Formula & System & Method & Remark & Result \\
\hline
Mo/o-HfO2/Mo stack in short circuit ((001)-oriented Pca2_1 film, (110)-oriented metal) & 8 cation planes thick, bcc Mo strained to fit the film, abrupt single-domain model, polarization counted from cubic fluorite, with 1/2 H added for each outermost cation at its top interface, polarized toward the top interface, at the interface that the polarization points toward & r2SCAN+rVV10 & not checked against measurements & interfacial separation (outermost film cations to first electrode plane) 2.61 Å; corrugation of the electrode plane nearest the film 0.34 Å; net Bader charge on the half of the electrode adjacent to the interface 1.26 e/nm²; mean Bader charge on the outermost hydrogen atoms of the film -0.51 e; mean Bader charge on the outermost oxygen atoms of the film -1.26 e; maximum height of the film's H atoms above its outermost cation plane 1.37 Å \\
a shorted capacitor of polar (Pca21) Hf0.5Zr0.5O2 (001) between Mo(110) electrodes & 8 cation planes thick, ordered alloy, bcc Mo strained to fit the film, abrupt single-domain model, polarization counted from cubic fluorite, with Nb in place of the metal of the electrode's first plane at its top interface, polarized toward the top interface, at the interface that the polarization points toward & r2SCAN+rVV10 & not checked against measurements; the film reconstructed here & interfacial separation (outermost film cations to first electrode plane) 2.66 Å; corrugation of the electrode plane nearest the film 0.48 Å; net Bader charge on the half of the electrode adjacent to the interface 1.99 e/nm²; mean Bader charge on the outermost oxygen atoms of the film -1.34 e; maximum height of the film's O atoms above its outermost cation plane 1.27 Å \\
a shorted capacitor of polar (Pca21) Hf0.5Zr0.5O2 (001) between W(110) electrodes & 8 cation planes thick, ordered alloy, bcc W strained to fit the film, abrupt single-domain model, polarization counted from cubic fluorite, with Nb in place of the metal of the electrode's first plane at its top interface, polarized away from the top interface, at the interface that the polarization points away from & r2SCAN+rVV10 & not checked against measurements & interfacial separation (outermost film cations to first electrode plane) 2.90 Å; corrugation of the electrode plane nearest the film 0.19 Å; net Bader charge on the half of the electrode adjacent to the interface 4.91 e/nm²; mean Bader charge on the outermost oxygen atoms of the film -1.35 e; maximum height of the film's O atoms above its outermost cation plane 1.64 Å \\
a shorted capacitor of polar (Pca21) HfO2 (111) between Ru(0001) electrodes & 6 cation planes thick, hcp Ru strained to fit the film, abrupt single-domain model, polarization counted from cubic fluorite, with 1 O removed for each outermost cation at its top interface, polarized toward the top interface, at the interface that the polarization points toward & r2SCAN+rVV10 & not checked against measurements & interfacial separation (outermost film cations to first electrode plane) 2.28 Å; corrugation of the electrode plane nearest the film 0.26 Å; net Bader charge on the half of the electrode adjacent to the interface -6.71 e/nm² \\